compound	case	functional	remark	top optical phonon [cm-1]
Cu2Sb-type MnAlGe	under biaxial strain of -1% in the (110) plane	PBEsol	without LO-TO splitting	349